Simulation summary

We ran PET-OMat-S (machine-learned potential) on Au2ScAsSe4 (space group I-4) and found that its formation enthalpy is -0.36 eV atom⁻¹.
When In3Ga2SbAs4 (space group Cm) is calculated with hybrid DFT (HSE06), the calculated E_g^dir is 0.234 eV.
When Cs2SbF6 (space group Fm-3m) is calculated with DFT (PBEsol) (remark: doubtful: the average over energy may be far from the value at the Fermi level itself, and can even change the other way), the DOS within ~0.2 eV of E_F is 0.508 states/eV per atom.
When Ti3B2O (space group C2/m) is calculated with DFT (r2SCAN), the Debye temperature from elastic constants is 760.3 K.
We ran DFT (r2SCAN) on SnPb14Si (space group R3m) and found that its average volume per atom is 40.1 A^3/atom.
We ran PET-MAD-S 1.6 (machine-learned potential) on TiNbN2 (space group P4/mmm) (-1.6% (001) biaxial strain) and found that its energy difference ΔE with respect to the unstrained lattice is 10.99 meV/atom and its average in-plane stress (σ_xx + σ_yy)/2 (tensile > 0) is -11.26 GPa.
We ran evGW@r2SCAN on RbHg2InTe4 (space group I222) and found that its calculated E_g^dir is 2.694 eV.
When YScOS2 (space group P4/nmm) is calculated with hybrid DFT (HSE06), the calculated E_g^dir is 0.638 eV.
We ran hybrid DFT (HSE06) on CuAlF4 (space group P-43m) (at a pressure of 4 GPa) and found that its calculated E_g^dir is 2.918 eV.
When Li3AsO4 (space group P-43n) (+1.5% (001) biaxial strain) is calculated with hybrid DFT (HSE06), the calculated bandgap is 5.94 eV.
We ran BEEF-vdW on LuNi5 (space group P6/mmm) and found that its net magnetic moment μ is 0.26 μB per atom.
We ran DFT (r2SCAN) on InAl2P3 (space group C2/m) and found that its average volume per atom is 22.5 A^3/atom.